ωB97X-D3(BJ) gives the post-reaction complex of the ligand exchange RhF₆ + In(CH₃)₃ → Rh(CH₃)F₅ + In(CH₃)₂F in the gas phase (quartet) a total spin population on the atoms of the first reactant of 2.08.